Calculated properties

InWN$_{3}$ [P2$_{1}$, no. 4]; r2SCAN meta-GGA; total magnetic moment per atom 0.00 μB per atom